According to DFT (LDA), a nanosheet of 2H-SnS2 (P-3m1) (2L) has an energy of cleavage of 0.28 J/m2.